Relaxed structures from a DFT study of interstitial O near the interface of SiO2 on 4H-SiC(1-100)

They can include metastable forms and reference structures, such as a clean host or a free molecule. Learned potentials proposed many of the starting structures, and made any amorphous part.

A periodic cell (C80H4O70Si112, charge -2), relaxed in r2SCAN:
266
Lattice="12.3112 0 0 0 10.0772 0 -0.1149 0.7693 25.09" pbc="T T T"
C 4.524 7.159 0.135
Si 7.636 5.145 0.218
Si 4.519 5.301 0.176
C 7.831 7.009 0.211
H 3.049 10.021 0.192
Si 1.478 5.298 0.316
C 1.47 7.182 0.252
Si 10.74 5.14 0.386
C 10.765 7.029 0.386
Si 6.173 7.883 0.7
Si 6.096 2.668 1.097
Si 3.02 2.78 1.132
C 6.072 4.567 1.051
Si 3.067 7.748 1.116
Si 12.29 2.646 1.178
C 9.162 4.533 1.173
C 12.3 4.531 1.187
C 3.021 4.664 1.191
Si 9.219 7.763 1.184
Si 12.286 7.758 1.198
C 3.03 9.623 1.218
C 12.218 9.637 1.211
C 6.133 9.721 1.19
C 9.169 9.665 1.166
Si 9.191 2.7 1.259
Si 1.494 0.188 2.044
Si 4.59 0.207 2.022
C 1.52 2.081 2.048
C 4.541 2.107 2.009
Si 7.628 0.199 2.072
Si 10.7 0.185 2.095
C 7.637 2.094 2.079
C 10.747 2.077 2.104
C 6.15 7.123 2.84
Si 9.178 5.221 2.929
Si 3.047 5.255 2.942
Si 6.11 5.254 2.854
C 3.047 7.138 2.931
Si 12.284 5.202 2.955
C 9.215 7.117 2.951
C 12.287 7.103 2.965
Si 4.63 7.747 3.744
Si 1.512 2.705 3.82
Si 4.571 2.717 3.783
Si 7.647 2.714 3.821
Si 10.74 2.704 3.848
C 4.585 4.603 3.807
C 7.642 4.599 3.811
C 10.73 4.593 3.834
Si 1.521 7.746 3.826
Si 7.634 7.734 3.774
Si 10.742 7.734 3.838
C 1.493 9.635 3.836
C 4.585 9.642 3.819
C 7.664 9.628 3.848
C 1.51 4.595 3.853
C 10.727 9.622 3.864
Si 3.048 0.182 4.695
Si 6.119 0.187 4.694
Si 9.189 0.181 4.727
Si 12.274 0.185 4.72
C 3.043 2.081 4.708
C 6.109 2.084 4.695
C 9.196 2.081 4.731
C 12.281 2.082 4.728
Si 1.506 5.229 5.615
Si 4.589 5.235 5.569
Si 7.655 5.236 5.576
Si 10.736 5.229 5.6
C 1.509 7.122 5.623
C 4.595 7.129 5.576
C 7.671 7.125 5.592
C 10.745 7.119 5.623
Si 6.121 2.708 6.449
Si 3.042 2.708 6.466
Si 9.203 2.709 6.489
Si 12.274 2.709 6.487
C 3.053 4.598 6.501
C 6.118 4.596 6.47
C 9.201 4.599 6.491
C 12.267 4.599 6.51
Si 3.062 7.744 6.476
Si 6.132 7.747 6.46
Si 9.2 7.746 6.486
Si 12.278 7.744 6.503
C 3.041 9.633 6.49
C 6.128 9.636 6.486
C 9.209 9.635 6.512
C 12.275 9.632 6.508
C 4.586 2.081 7.334
Si 4.587 10.261 7.349
C 1.495 2.082 7.368
C 7.659 2.083 7.361
C 10.746 2.091 7.407
Si 1.504 10.264 7.373
Si 7.666 10.266 7.367
Si 10.745 10.269 7.394
Si 6.121 5.228 8.227
C 6.144 7.121 8.248
Si 3.054 5.226 8.277
Si 9.206 5.232 8.26
Si 12.261 5.229 8.282
C -0.039 7.122 8.3
C 3.061 7.12 8.279
C 9.21 7.125 8.278
Si 1.486 2.701 9.127
Si 4.592 2.707 9.077
Si 7.66 2.711 9.119
C 7.653 4.598 9.105
Si 4.622 7.735 9.139
C 4.595 9.619 9.129
Si 10.748 2.717 9.186
C 1.489 4.591 9.158
C 4.608 4.596 9.173
C 10.726 4.609 9.22
Si 1.513 7.746 9.154
Si 7.673 7.751 9.15
Si 10.729 7.752 9.186
C 1.499 9.633 9.164
C 7.678 9.637 9.152
C 10.754 9.641 9.185
C 3.052 2.05 9.92
C 6.108 2.073 9.966
C 9.193 2.082 10.029
Si 3.059 10.23 10.009
Si 6.127 10.266 9.995
Si 9.214 10.276 10.048
C -0.016 2.102 10.116
Si -0.025 10.274 10.086
Si 7.648 5.238 10.845
Si 1.485 5.239 10.918
C 1.519 7.13 10.941
C 4.666 7.117 10.934
C 7.681 7.137 10.945
Si 4.649 5.223 10.978
Si 10.719 5.262 11.02
C 10.713 7.155 11.004
Si 3.037 2.704 11.61
Si 6.068 2.679 11.712
C 3.036 4.59 11.748
Si 9.208 2.689 11.794
C 9.122 4.566 11.78
Si 3.112 7.7 11.776
Si -0.029 7.767 11.816
Si 6.174 7.803 11.835
C 3.073 9.571 11.803
C 6.138 9.678 11.769
C 9.221 9.697 11.846
Si -0.016 2.759 11.927
C 6.208 4.552 11.864
C -0.044 4.654 11.934
Si 9.176 7.819 11.88
C -0.019 9.63 11.892
C 1.612 2.058 12.649
C 4.516 2.092 12.593
C 7.603 2.119 12.635
C 10.734 2.093 12.721
Si 1.568 10.232 12.692
Si 4.591 10.279 12.655
Si 7.648 10.33 12.676
Si 10.762 10.297 12.795
O 8.7 4.944 13.156
O 3.289 6.924 13.23
O 12.243 7.109 13.323
Si 7.156 4.449 13.524
Si 2.994 5.335 13.45
O 6.382 7.499 13.47
O 8.975 7.566 13.517
Si 0.086 5.509 13.616
H 10.664 2.484 13.746
O 7.309 2.836 13.892
O 2.123 2.53 13.953
Si 3.768 2.776 14.124
H 4.627 9.827 14.062
O 1.568 5.251 14.2
O 7.61 9.725 14.196
O 1.72 9.767 14.238
O 4.01 4.404 14.327
Si 7.656 8.094 14.344
O 10.828 9.842 14.373
O 11.389 5.085 14.803
O 6.661 5.122 14.871
O 4.211 2.073 15.484
O 2.807 7.764 15.681
Si 1.773 9.02 15.667
O 7.653 7.817 15.937
Si 11.195 9.412 15.898
O 0.251 8.532 15.96
O 11.019 3.09 16.448
Si 11.334 4.678 16.369
Si 6.109 5.167 16.387
O 5.066 6.406 16.427
O 9.976 8.635 16.581
O 11.496 0.611 16.825
Si 3.983 7.534 16.789
O 2.294 10.085 16.786
Si 4.203 2.832 16.916
O 5.488 3.786 16.957
O 4.644 9.026 17.04
O 2.951 3.843 17.072
O 0.448 4.921 17.14
O 10.116 5.455 17.07
Si 8.525 8.354 17.24
O 7.412 5.286 17.285
Si 11.689 2.038 17.485
O 0.934 2.417 17.709
Si 3.628 10.132 17.731
Si 1.538 3.919 17.839
O 4.194 1.566 17.929
O 7.845 9.671 17.937
Si 8.803 5.538 18.02
O 3.188 7.123 18.14
O 8.69 7.149 18.346
O 11.026 2.183 18.939
O 8.917 4.365 19.14
O 3.3 9.559 19.206
O 1.844 4.322 19.365
Si 3.449 7.959 19.521
Si 8.079 10.215 19.495
O 9.654 9.797 19.618
O 7.935 1.801 19.767
O 5.007 7.623 19.826
Si 8.564 3.273 20.332
O 11.856 8.232 20.267
O 7.065 9.316 20.414
Si 11.285 2.2 20.547
O 2.244 7.563 20.499
Si 10.771 9.381 20.722
Si 1.236 4.369 20.873
O 11.576 0.684 21.034
O 0.197 3.137 21
O 0.444 5.783 21.008
Si 6.071 8.108 20.981
O 9.91 2.825 21.119
Si 0.728 7.385 21.052
O 7.759 4.232 21.392
O 6.9 6.768 21.398
O 2.446 4.154 21.945
O 9.826 8.897 21.918
O 5.058 8.603 22.091
Si 7.82 5.677 22.19
O 9.308 6.38 22.27
O 0.668 7.929 22.546
Si 9.515 7.816 23.054
O 2.911 9.067 23.186
Si 2.744 4.5 23.51
Si 4.538 9.173 23.551
O 4.62 0.805 23.657
O 7.395 5.432 23.737
Si 1.419 8.822 23.667
O 0.709 10.307 23.69
O 7.664 1.077 23.774
O 4.101 5.381 23.765
O 10.469 0.874 23.889
O 1.454 5.427 23.901
O 8.176 8.111 23.912
O 10.784 8.065 24.046
H 10.655 5.481 24.067
O 6.147 9.31 24.15
Si 6.087 1.018 24.44
Si 11.947 1.036 24.581
Si 9.036 1.257 24.579
O 2.805 3.255 24.582
O 5.988 2.713 24.74
O 12.195 2.655 24.788
O 9.153 2.872 24.842

A periodic cell (C80H4O70Si112, charge -2), relaxed in r2SCAN:
266
Lattice="12.3112 0 0 0 10.0772 0 -0.1149 0.7693 25.09" pbc="T T T"
Si 7.612 5.179 0.165
Si 4.531 5.294 0.228
C 7.76 7.08 0.211
C 1.51 7.188 0.246
H 3.058 9.981 0.179
Si 1.498 5.296 0.318
Si 10.751 5.144 0.354
C 10.749 7.035 0.371
C 4.581 7.069 0.381
Si 6.106 7.75 1.002
Si 3.024 2.773 1.133
C 9.155 4.545 1.134
C 6.1 4.565 1.076
Si 3.105 7.729 1.137
C 6.158 9.659 1.124
Si 6.118 2.709 1.16
Si 9.188 2.703 1.238
Si 12.301 2.654 1.174
C 12.304 4.539 1.184
C 3.016 4.639 1.21
Si 9.209 7.753 1.194
Si 12.297 7.754 1.177
C 3.047 9.615 1.215
C 12.236 9.635 1.208
C 9.195 9.652 1.188
Si 1.509 0.181 2.044
Si 4.599 0.197 2.004
C 1.526 2.073 2.05
C 4.561 2.099 2.012
Si 7.654 0.18 2.075
Si 10.725 0.184 2.1
C 7.647 2.078 2.091
C 10.748 2.082 2.089
Si 6.122 5.24 2.865
Si 9.184 5.215 2.914
Si 3.048 5.256 2.949
C 6.18 7.133 2.883
Si 12.291 5.202 2.952
C 3.034 7.137 2.97
C 9.221 7.11 2.959
C 12.293 7.103 2.954
Si 1.518 2.706 3.82
Si 4.579 2.714 3.792
Si 7.66 2.709 3.834
Si 10.748 2.706 3.842
C 4.595 4.604 3.812
C 7.654 4.597 3.815
C 10.733 4.592 3.828
Si 1.517 7.743 3.841
Si 4.614 7.745 3.774
Si 7.672 7.736 3.817
Si 10.755 7.731 3.836
C 1.502 9.633 3.837
C 4.604 9.64 3.806
C 7.674 9.625 3.849
C 1.513 4.593 3.86
C 10.741 9.621 3.865
Si 3.058 0.182 4.692
Si 6.129 0.186 4.701
Si 9.206 0.183 4.731
Si 12.286 0.185 4.724
C 3.052 2.081 4.708
C 6.119 2.082 4.701
C 9.208 2.081 4.734
C 12.286 2.082 4.726
Si 1.509 5.227 5.621
Si 4.596 5.231 5.578
Si 7.668 5.229 5.586
Si 10.742 5.226 5.599
C 1.508 7.121 5.636
C 4.606 7.126 5.587
C 7.683 7.12 5.61
C 10.753 7.117 5.623
Si -0.03 2.708 6.489
Si 3.049 2.707 6.47
Si 6.129 2.707 6.459
Si 9.215 2.708 6.497
C 3.059 4.597 6.504
C 6.127 4.594 6.474
C 9.211 4.596 6.496
C 12.272 4.597 6.513
Si -0.028 7.743 6.513
Si 3.066 7.741 6.484
Si 6.142 7.745 6.474
Si 9.215 7.744 6.498
C -0.027 9.632 6.509
C 3.054 9.632 6.485
C 6.138 9.634 6.487
C 9.217 9.633 6.512
C 4.594 2.08 7.336
C 1.503 2.081 7.368
C 7.669 2.082 7.365
C 10.755 2.09 7.41
Si 1.513 10.263 7.374
Si 4.596 10.26 7.353
Si 7.676 10.265 7.373
Si 10.754 10.268 7.398
Si 6.13 5.227 8.236
Si 3.061 5.225 8.283
Si 9.215 5.23 8.269
Si 12.267 5.228 8.288
C -0.035 7.121 8.307
C 3.068 7.12 8.282
C 6.152 7.119 8.255
C 9.219 7.124 8.284
Si 1.494 2.7 9.131
Si 4.6 2.707 9.083
Si 7.669 2.71 9.126
C 7.662 4.598 9.11
Si 4.63 7.734 9.147
C 4.604 9.618 9.127
Si 10.758 2.715 9.192
C 1.496 4.59 9.16
C 4.616 4.596 9.177
C 10.733 4.607 9.225
Si 1.52 7.745 9.16
Si 7.682 7.75 9.159
Si 10.736 7.75 9.196
C 1.508 9.632 9.162
C 7.687 9.636 9.154
C 10.761 9.64 9.184
C 3.059 2.05 9.923
C 6.115 2.072 9.969
C 9.202 2.081 10.031
Si 3.069 10.23 10.008
Si 6.135 10.265 9.999
C -0.007 2.1 10.118
Si -0.018 10.272 10.086
Si 9.223 10.275 10.054
Si 1.492 5.238 10.924
Si 7.655 5.237 10.854
C 1.526 7.129 10.943
C 4.674 7.116 10.938
C 7.689 7.136 10.95
Si 4.656 5.222 10.986
Si 10.726 5.26 11.027
C 10.718 7.153 11.01
Si 3.045 2.702 11.619
Si 6.075 2.679 11.719
Si 9.217 2.689 11.8
C 3.042 4.59 11.752
C 9.129 4.565 11.785
Si 3.119 7.7 11.78
Si -0.022 7.766 11.821
Si 6.182 7.803 11.843
C 3.084 9.572 11.792
C 6.145 9.677 11.77
C 9.23 9.696 11.848
Si -0.006 2.758 11.933
C 6.215 4.551 11.869
C -0.036 4.652 11.937
Si 9.182 7.819 11.89
C -0.014 9.629 11.883
C 4.524 2.092 12.599
C 7.612 2.117 12.636
C 1.621 2.051 12.656
C 10.742 2.093 12.722
Si 1.575 10.222 12.681
Si 4.597 10.279 12.658
Si 7.656 10.33 12.679
Si 10.773 10.297 12.8
O 8.707 4.944 13.159
O 3.294 6.928 13.234
O 12.248 7.105 13.325
Si 7.163 4.447 13.536
Si 3.001 5.337 13.457
O 6.39 7.5 13.473
O 8.978 7.569 13.523
Si 0.09 5.506 13.625
H 10.674 2.482 13.748
O 7.32 2.832 13.892
O 2.133 2.514 13.961
Si 3.778 2.774 14.138
H 4.627 9.82 14.062
O 1.574 5.247 14.199
O 1.724 9.692 14.197
O 7.615 9.728 14.195
O 4.015 4.403 14.328
Si 7.66 8.098 14.357
O 10.849 9.851 14.374
O 11.396 5.076 14.807
O 6.664 5.111 14.882
O 4.231 2.082 15.495
O 2.797 7.73 15.723
Si 1.782 8.998 15.654
O 7.653 7.83 15.946
Si 11.205 9.423 15.908
O 0.255 8.537 15.968
Si 11.347 4.684 16.382
Si 6.123 5.156 16.408
O 5.073 6.388 16.431
O 11.026 3.098 16.47
O 9.972 8.657 16.57
O 2.325 10.131 16.68
O 11.508 0.623 16.833
Si 3.98 7.497 16.833
Si 4.22 2.818 16.943
O 5.509 3.771 16.977
O 2.974 3.839 17.11
O 0.47 4.926 17.133
O 10.136 5.475 17.075
O 4.636 8.994 17.066
O 7.438 5.289 17.283
Si 8.527 8.38 17.251
Si 11.702 2.045 17.504
O 0.948 2.424 17.717
Si 3.601 10.115 17.706
O 4.195 1.537 17.933
Si 1.55 3.926 17.856
O 7.852 9.702 17.934
Si 8.821 5.562 18.029
O 3.223 7.055 18.187
O 8.71 7.17 18.341
O 11.052 2.192 18.962
O 8.95 4.394 19.149
O 3.113 9.502 19.103
O 1.812 4.341 19.387
Si 8.076 10.235 19.507
Si 3.392 7.955 19.556
O 9.671 9.84 19.6
O 7.949 1.836 19.772
O 4.869 7.557 20.052
Si 8.566 3.309 20.34
O 11.759 8.207 20.37
O 7.152 9.3 20.432
O 2.14 7.565 20.486
Si 11.283 2.208 20.573
Si 10.715 9.412 20.756
Si 1.225 4.369 20.901
O 0.21 3.12 21.044
O 11.56 0.692 21.075
O 9.913 2.853 21.135
O 0.403 5.763 21.077
Si 0.666 7.37 21.095
Si 5.948 8.296 21.105
O 6.917 6.839 21.249
O 4.783 9.737 21.166
O 7.763 4.277 21.393
O 2.457 4.155 21.958
O 9.724 9.017 21.955
Si 7.736 5.777 22.118
O 9.237 6.465 22.34
O 0.7 7.921 22.596
Si 4.509 9.469 22.718
O 5.57 8.225 22.759
Si 9.392 7.917 23.065
O 2.972 9.13 23.127
Si 2.766 4.501 23.518
O 4.96 10.752 23.62
O 7.32 5.5 23.693
Si 1.485 8.836 23.661
O 0.771 10.323 23.705
O 4.113 5.372 23.81
O 7.66 0.923 23.853
O 10.499 0.87 23.903
O 1.463 5.406 23.916
O 8.059 8.297 23.942
H 10.691 5.483 24.038
O 10.689 8.112 24.041
Si 6.176 1.166 24.528
Si 11.985 1.038 24.581
Si 9.073 1.205 24.609
O 2.835 3.233 24.583
O -0.102 2.66 24.786
O 6.023 2.776 24.771
O 9.099 2.826 24.833

A periodic cell (C80H4O70Si112, charge -1, net moment 1 μB), relaxed in r2SCAN:
266
Lattice="12.3112 0 0 0 10.0772 0 -0.1149 0.7693 25.09" pbc="T T T"
Si 7.586 5.122 0.178
Si 4.51 5.28 0.178
C 1.447 7.181 0.215
C 4.594 7.189 0.169
H 3.019 10.023 0.168
Si 10.699 5.136 0.29
Si 1.449 5.291 0.294
C 7.724 7.025 0.262
C 10.631 7.032 0.31
Si 6.065 2.689 1.149
Si 12.264 2.657 1.145
Si 3 2.786 1.111
C 9.128 4.53 1.128
C 6.042 4.567 1.078
Si 3.026 7.761 1.113
Si 6.122 7.772 1.112
Si 12.224 7.766 1.143
Si 9.159 2.691 1.231
C 12.259 4.548 1.154
C 3.004 4.679 1.183
C 3.014 9.629 1.194
C 12.198 9.641 1.176
C 6.144 9.653 1.173
C 9.163 9.651 1.186
Si 9.174 7.77 1.26
Si 1.467 0.195 2.026
Si 4.562 0.201 2.022
C 1.498 2.091 2.023
C 4.518 2.098 2.011
Si 7.637 0.191 2.097
Si 10.699 0.187 2.092
C 7.607 2.083 2.08
C 10.72 2.079 2.076
Si 6.082 5.214 2.885
Si 9.156 5.208 2.91
Si 12.25 5.203 2.928
Si 3.016 5.252 2.941
C 3.023 7.141 2.914
C 6.113 7.114 2.894
C 12.245 7.105 2.917
C 9.177 7.107 2.986
Si 1.486 2.709 3.808
Si 4.542 2.71 3.799
Si 7.627 2.706 3.833
Si 10.719 2.704 3.833
C 1.48 4.6 3.835
C 4.555 4.6 3.812
C 7.622 4.594 3.808
C 10.704 4.592 3.816
Si 1.481 7.749 3.806
Si 7.633 7.737 3.837
Si 10.726 7.734 3.843
Si 4.567 7.752 3.794
C 1.472 9.637 3.813
C 4.567 9.641 3.809
C 7.644 9.624 3.857
C 10.713 9.623 3.855
Si 3.019 0.186 4.695
Si 6.098 0.188 4.711
Si 9.182 0.183 4.737
Si 12.258 0.187 4.72
C 3.014 2.082 4.702
C 6.086 2.082 4.696
C 9.179 2.081 4.722
C 12.259 2.084 4.712
Si 1.482 5.228 5.609
Si 4.564 5.228 5.585
Si 7.639 5.226 5.59
Si 10.718 5.226 5.594
C 1.487 7.124 5.599
C 4.572 7.125 5.582
C 7.646 7.119 5.609
C 10.73 7.117 5.616
Si 3.019 2.708 6.472
Si 6.102 2.706 6.462
Si 9.19 2.708 6.494
Si 12.257 2.709 6.485
C 3.028 4.598 6.496
C 6.099 4.594 6.468
C 9.187 4.597 6.486
C 12.249 4.598 6.499
Si 3.034 7.744 6.482
Si 6.11 7.747 6.481
Si 9.191 7.745 6.497
Si 12.264 7.745 6.503
C 3.025 9.633 6.479
C 6.111 9.634 6.485
C 9.196 9.634 6.509
C 12.263 9.633 6.498
C 4.566 2.081 7.331
C 1.476 2.083 7.364
C 7.644 2.083 7.356
C 10.733 2.091 7.401
Si 1.488 10.265 7.377
Si 4.568 10.262 7.356
Si 7.653 10.266 7.374
Si 10.736 10.269 7.4
Si 6.107 5.227 8.237
Si 3.038 5.226 8.284
Si 9.196 5.231 8.266
Si 12.249 5.229 8.283
C 3.046 7.121 8.272
C 6.129 7.119 8.251
C 9.201 7.124 8.273
C 12.263 7.122 8.29
Si 1.474 2.702 9.134
Si 4.578 2.708 9.085
Si 7.65 2.71 9.124
C 7.643 4.598 9.1
Si 4.608 7.735 9.148
C 4.583 9.62 9.124
C 7.67 9.636 9.148
Si 10.741 2.717 9.191
C 1.476 4.592 9.155
C 4.594 4.597 9.17
C 10.717 4.609 9.214
Si 1.502 7.747 9.158
Si 7.664 7.751 9.155
Si 10.723 7.752 9.188
C 1.491 9.634 9.158
C 10.75 9.642 9.181
C 3.039 2.052 9.921
C 6.097 2.074 9.961
C 9.185 2.082 10.023
Si 3.05 10.232 10.014
Si 6.118 10.267 9.998
C -0.025 2.103 10.119
Si -0.027 10.276 10.094
Si 9.209 10.277 10.051
Si 7.641 5.238 10.849
Si 1.477 5.24 10.925
C 1.514 7.131 10.935
C 4.659 7.117 10.935
C 7.677 7.137 10.937
Si 4.641 5.223 10.987
Si 10.716 5.262 11.023
C 10.712 7.155 10.994
Si 3.031 2.704 11.622
Si 6.063 2.68 11.716
Si 9.206 2.688 11.796
C 3.027 4.593 11.75
C 9.119 4.564 11.773
Si 3.106 7.703 11.782
Si -0.03 7.772 11.815
Si 6.173 7.804 11.838
C 3.074 9.574 11.794
C 6.136 9.678 11.763
C 9.224 9.698 11.84
Si -0.018 2.76 11.943
C 6.204 4.553 11.862
C -0.049 4.656 11.936
Si 9.176 7.821 11.873
C -0.01 9.633 11.891
C 4.513 2.093 12.59
C 7.601 2.117 12.629
C 1.613 2.053 12.669
C 10.729 2.092 12.722
Si 1.581 10.223 12.714
Si 4.592 10.28 12.657
Si 7.649 10.329 12.675
Si 10.771 10.295 12.8
O 8.701 4.941 13.145
O 3.272 6.935 13.237
O 12.242 7.116 13.316
Si 7.159 4.449 13.533
Si 2.989 5.341 13.461
O 6.392 7.495 13.463
O 8.983 7.56 13.499
Si 0.078 5.519 13.626
H 10.656 2.479 13.749
O 7.307 2.833 13.883
O 2.135 2.531 13.964
Si 3.783 2.781 14.135
H 4.634 9.821 14.059
O 1.561 5.25 14.199
O 1.799 9.722 14.238
O 7.617 9.717 14.185
O 4.018 4.411 14.316
Si 7.671 8.086 14.341
O 10.879 9.832 14.364
O 11.373 5.116 14.805
O 6.681 5.126 14.876
O 4.269 2.082 15.478
Si 1.859 9.013 15.7
O 2.878 7.746 15.792
O 7.702 7.805 15.923
Si 11.261 9.382 15.887
O 0.33 8.534 15.956
O 11.069 3.075 16.378
Si 11.357 4.672 16.367
Si 6.169 5.179 16.412
O 5.157 6.437 16.454
O 10.072 8.529 16.518
O 11.503 0.587 16.824
O 2.37 10.112 16.782
Si 4.25 2.843 16.915
Si 4.088 7.555 16.886
O 2.981 3.841 17.02
O 5.524 3.805 16.965
O 0.485 4.911 17.107
O 10.166 5.421 17.129
O 4.718 9.064 17.087
Si 8.612 8.357 17.201
O 7.49 5.259 17.283
Si 11.718 2.032 17.438
O 0.965 2.403 17.671
Si 1.574 3.904 17.795
O 8.044 9.749 17.809
Si 3.682 10.156 17.769
O 4.233 1.599 17.944
Si 8.846 5.556 18.064
O 3.422 7.132 18.293
O 8.731 7.173 18.335
O 11.041 2.232 18.88
O 8.941 4.444 19.242
O 3.309 9.6 19.232
O 1.898 4.311 19.32
Si 8.078 10.247 19.41
O 7.998 1.842 19.683
Si 3.582 8.034 19.66
O 9.63 9.778 19.712
O 12.042 8.294 20.063
O 6.814 9.477 20.051
O 5.027 7.83 20.243
Si 8.611 3.249 20.337
Si 11.336 2.204 20.481
O 2.325 7.597 20.574
Si 10.903 9.364 20.623
Si 1.265 4.388 20.807
O 11.689 0.692 20.918
O 0.488 5.807 20.938
O 0.234 3.159 20.957
Si 0.776 7.412 20.968
O 9.969 2.783 21.107
O 6.819 6.481 21.198
Si 6.454 8.158 21.154
O 7.798 4.062 21.504
O 2.462 4.171 21.918
O 7.943 8.591 21.85
O 10.372 8.675 21.929
Si 7.736 5.573 22.155
O 9.155 6.355 22.431
O 0.64 7.904 22.509
O 5.534 8.337 22.566
Si 9.142 7.984 22.756
O 2.934 8.98 23.149
Si 2.735 4.515 23.47
Si 1.392 8.79 23.604
Si 4.494 8.916 23.586
O 7.224 5.411 23.734
O 0.736 10.3 23.676
O 4.077 5.421 23.766
O 4.92 10.507 23.763
O 7.612 0.917 23.864
O 10.46 0.893 23.867
O 1.436 5.412 23.892
H 10.672 5.465 23.983
O 10.323 8.241 24.1
O 7.957 8.304 24.12
Si 11.947 1.04 24.538
Si 6.138 1.115 24.554
Si 9.039 1.199 24.59
O 2.837 3.266 24.557
O 5.926 2.724 24.767
O 12.191 2.658 24.76
O 9.054 2.819 24.828
